DFT results

1. reaction AlH(N(CH3)2)2* → Al(N(CH3)2)2* + H* on Al/Ru-terminated RuAl(110): RPBE//rev-vdW-DF2 (remark: this method puts whole depositions too far uphill) ΔrE for separately adsorbed species 0.24 eV
2. AlH₃(N(CH₃)₃)* → AlH₃* + N(CH₃)₃* on the Pt(111) surface: rev-vdW-DF2 (remark: this method puts whole depositions too far uphill) ΔrE for separately adsorbed species -3.07 eV
3. the reaction Mo(CH3)F5* → MoF5* + CH3* on Mo(111): RPBE//rev-vdW-DF2 (remark: this method puts whole depositions too far uphill) ΔrE for separately adsorbed species -1.02 eV
4. Ta(110) whose terrace holds 7.3 F atoms per nm², etch step *TaO + *F → TaOF(g) (the Ta is an adatom, and takes F from the terrace), 1.23 nm² cell: rev-vdW-DF2//r2SCAN+rVV10 (remark: not checked against measurements) ΔEr for forming the separated products 4.95 eV, surface reaction energy before product desorption 0.03 eV, E_des of the gaseous product 4.92 eV, reaction energy to the adsorbed product in its lowest form found -0.25 eV, desorption energy of the gaseous product from its lowest adsorbed form found 5.20 eV
5. Si(111) surface with each topmost Si atom bonded to one Br atom, etch step (*Si)3SiBr + HF(g) → (*Si)2SiBrF + *SiH (HF breaking the Si-Si back bond), 1.15 nm² cell: RPBE//r2SCAN+rVV10 (remark: not checked against measurements; other bonds change too; the product probably lies well above its usual form) product energy relative to the separated reactants 1.39 eV
6. amorphous HfSiO₄ network, reaction Si-O + H2S → Si-SH + H-O of one molecule with one Si-O bond, at one 1.62 Å bond picked as typical, with the attacked Si bonded to 4 O, and the leaving O to 2 Si at an angle of 138° to the bond: PBE0-D3(BJ) on r2SCAN+rVV10 geometries (remark: the same calculation in r2SCAN+rVV10 missed its lab check on reaction energies; a learned potential made the glass; other bonds change too; the search is unsure in glasses with a metal) energy change on reaction, starting from the free gas and the gas-free glass (negative when favoured) 0.90 eV
7. the reaction H2O* → OH* + H* on Ru(10-15) precovered with 2.4 Me-amd per nm², 1.69 nm² cell, Me-amd: N,N'-dimethylacetamidinate: RPBE//rev-vdW-DF2 (remark: not checked against measurements) ΔrE for separately adsorbed species -0.40 eV
8. reaction Ni(cyclo[C(CHCH3)CHCHCHCH])(EtCp)* → Ni(EtCp)* + cyclo[C(CHCH3)CHCHCHCH]* on Al-terminated NiAl(100): optB88-vdW//rev-vdW-DF2 (remark: this method puts whole depositions too far uphill; a bond is so stretched that an adsorbate may be little more than its pieces) ΔrE for separately adsorbed species -0.70 eV